compound, symmetry, case, method, remark, energy per atom referenced to the Pm-ordered phase with 33% unlike pairs [meV/atom]
Sc5Al3N8, P2/m, -, PBE, -, 6.455
ordered GeS0.25Se0.25Te0.5, No. 1, -, r2SCANh, doubtful: it includes the strain energy of another functional's geometry, 2.159
ordered Cd0.625Hg0.375Te, No. 6, ordered Pm structure with 50% unlike-atom pairs, vdW-DF-cx, doubtful: it includes the strain energy of another functional's geometry, 0.483